* GaBa2O4 (No. 139): SevenNet-0 (machine-learned potential) (remark: without LO-TO splitting) ω_max(Γ) 449 cm⁻¹
* chalcopyrite AgAlSe2 (I-42d): DFT-PBEsol structural energy difference relative to the P-4m2 form -33.38 meV per atom
* AgFr2SbBr2Cl4 (No. 139): hybrid DFT (HSE06) computed minimum direct energy gap 3.074 eV
* Cd4SSe2Te (Amm2): DFT-PBEsol volume 29 Å3/atom
* ZrAg2Cl6 (No. 148), biaxial ε_∥ = -1%, (0001) plane: r²SCAN+D3(BJ) (remark: without LO-TO splitting) ω_max(Γ) 329 cm⁻¹
* Zr4PdLi (P4/mmm): r²SCAN+SOC formation enthalpy -0.2 eV per atom
* ordered Ga0.2Al0.8As (No. 119): DFT-PBEsol direction-averaged n(0) 3.216
* CoBa2Si (No. 160): DFT (r2SCAN) formation enthalpy -0.1 eV per atom